compound; space group; system; method; remark; result
monoclinic ZrO2; P21/c; Al on Zr's site next to Al on Zr's site, charge -1, spin 1/2, about C1 symmetry, nucleus: Zr with 7 O at 2.09 to 2.25 Å, 4.0 Å from the atom with the most spin; HSE06; this charge is never the stable one; "quadrupole coupling eQVzz/h of ⁹¹Zr -36.5 MHz; field-gradient asymmetry η 0.52; net spin on the atom (in its Voronoi cell) 0.001 electrons"
HfZrO4; Pc; Y on Zr's site next to interstitial H, polar orthorhombic phase, Hf and Zr in alternate (001) planes, charge +1, spin 1/2, about C1 symmetry, nucleus: Zr with 7 O at 2.07 to 2.20 Å and 1 H at 2.43 Å, 3.2 Å from the atom with the most spin; PBEsol on HSE06 geometries; a lower, rearranged state exists; "quadrupole coupling eQVzz/h of ⁹¹Zr 10.7 MHz; net spin on the atom (in its Voronoi cell) -0.004 electrons"